Simulation summary

Within r²SCAN+rVV10 with HSE06 band edges, MgGeAs₂(110) on MgSiAs₂(110) (remark: not checked against measurements) is found to have a ΔEv (MgGeAs₂ relative to MgSiAs₂) of 0.22 eV and a ΔEc (MgGeAs₂ relative to MgSiAs₂) of -0.02 eV.